At the r2SCAN level, B2NAs (No. 8) shows a mean distance from the N site to its 4 nearest neighbours of 1.732 Å.